| Compound | Symmetry | System | Method | Remark | Result |
|---|---|---|---|---|---|
| Sn3Zn2SeTe4 | R3m | cell parameters taken from Pb3Zn2SeTe4 | LDA | - | near-Fermi-level density of states (DOS, window half-width ≈ 0.2 eV) 0.126 states/eV per atom |
| LaErAg2Si2 | P-3m1 | - | HSE06 | - | near-Fermi-level density of states (DOS, window half-width ≈ 0.2 eV) 0.205 states/eV per atom; electron spin polarization in an energy window around E_F 18.40 %; largest local spin magnetic moment μ_spin 3.034 μB |
| Ni2Ag2In5Bi | P3m1 | - | SG4 | - | near-Fermi-level density of states (DOS, window half-width ≈ 0.2 eV) 0.475 states/eV per atom |
| WRu3CoSi5 | P4mm | +1.2% equibiaxial strain in (001) | mBEEF | - | near-Fermi-level density of states (DOS, window half-width ≈ 0.2 eV) 0.465 states/eV per atom |
| V3PtB4 | Pmmm | - | SG4 | - | near-Fermi-level density of states (DOS, window half-width ≈ 0.2 eV) 0.802 states/eV per atom |
| Sc4Sb3Se | Cmmm | - | SCAN | - | near-Fermi-level density of states (DOS, window half-width ≈ 0.2 eV) 0.298 states/eV per atom |
| In3GaAs3P | P4/mmm | +2.4% biaxial strain in the (001) plane | LDA | - | near-Fermi-level density of states (DOS, window half-width ≈ 0.2 eV) 0.592 states/eV per atom |
| Y2FeC2 | C2/m | non-spin-polarized | LDA | - | near-Fermi-level density of states (DOS, window half-width ≈ 0.2 eV) 0.829 states/eV per atom |
| Zr2TiSi2 | P4/mbm | - | optB86b-vdW | - | near-Fermi-level density of states (DOS, window half-width ≈ 0.2 eV) 1.011 states/eV per atom |
| Cs2CrClBr5 | I4mm | +2.4% equibiaxial strain in (001) | PBEsol | - | near-Fermi-level density of states (DOS, window half-width ≈ 0.2 eV) 1.121 states/eV per atom; electron spin polarization in an energy window around E_F 71.90 %; largest local spin magnetic moment μ_spin 2.075 μB; E_strain 1.321 meV atom⁻¹; average in-plane stress (tensile positive) 0.212 GPa |
| NbAg2 | Immm | cell parameters taken from NbPt2 | PBEsol | - | near-Fermi-level density of states (DOS, window half-width ≈ 0.2 eV) 0.665 states/eV per atom; Fermi-surface average of v_F 3.835 10⁵ m/s; modulus of rigidity (Hill average) 65.68 GPa; VRH Young's modulus 179.5 GPa; Poisson's ratio ν_H in the Hill approximation 0.366; isotropic aggregate V_P 5.324 km s⁻¹ |
| Hf2Mn3Ga | R-3m | under an applied pressure of 5 GPa | LDA | - | near-Fermi-level density of states (DOS, window half-width ≈ 0.2 eV) 1.023 states/eV per atom |
| La3RhSe2 | I4/mmm | - | HSEsol+SOC | - | near-Fermi-level density of states (DOS, window half-width ≈ 0.2 eV) 0.551 states/eV per atom |
| Au5Al3 | Cmmm | cell parameters taken from Pt5Al3 | PBEsol | - | near-Fermi-level density of states (DOS, window half-width ≈ 0.2 eV) 0.248 states/eV per atom |
| NbSi3C4 | R3m | - | PBEsol | - | near-Fermi-level density of states (DOS, window half-width ≈ 0.2 eV) 0.393 states/eV per atom |
| InSbTe2 | R3m | - | r²SCAN+rVV10 | - | near-Fermi-level density of states (DOS, window half-width ≈ 0.2 eV) 0.064 states/eV per atom |
| NbGe | Immm | - | r2SCAN | - | near-Fermi-level density of states (DOS, window half-width ≈ 0.2 eV) 0.265 states/eV per atom; Fermi-surface average of v_F 3.509 10⁵ m/s |
| ordered In0.75Ga0.25As0.75Sb0.25 | P4/mmm | - | WC | - | near-Fermi-level density of states (DOS, window half-width ≈ 0.2 eV) 0.533 states/eV per atom |
| MoPSb | Cmc21 | -1.6% equibiaxial strain in (100) | PBEsol | - | near-Fermi-level density of states (DOS, window half-width ≈ 0.2 eV) 0.239 states/eV per atom; E_strain 8.661 meV atom⁻¹; average in-plane stress (tensile positive) -4.948 GPa |
| Sc4IrCo | P4/mmm | - | PBEsol+SOC | doubtful | near-Fermi-level density of states (DOS, window half-width ≈ 0.2 eV) 0.859 states/eV per atom |
| FeCu4S5 | I-4 | - | PBEsol | - | near-Fermi-level density of states (DOS, window half-width ≈ 0.2 eV) 0.572 states/eV per atom; electron spin polarization in an energy window around E_F 37.71 %; largest local spin magnetic moment μ_spin 2.005 μB |
| PdIn2 | Fm-3m | - | AM05 | - | near-Fermi-level density of states (DOS, window half-width ≈ 0.2 eV) 0.374 states/eV per atom; Fermi-surface average of v_F 11.69 10⁵ m/s |
| WIn2OF5 | I4mm | under an applied pressure of 12 GPa | optPBE-vdW | - | near-Fermi-level density of states (DOS, window half-width ≈ 0.2 eV) 0.596 states/eV per atom |
| Co4PdCu | P-6 | +0.8% uniaxial strain along [11-20] | TM | - | near-Fermi-level density of states (DOS, window half-width ≈ 0.2 eV) 0.843 states/eV per atom; electron spin polarization in an energy window around E_F -66.70 %; largest local spin magnetic moment μ_spin 1.823 μB |